First-principles data

At the PBEsol level, an antimony atom occupying a silicon lattice site (Sb_Si) (site 3 of 5) in Ge₃Si₅ (P3m1) (1-in-20 replacement) shows a substitution energy of 0.8 eV.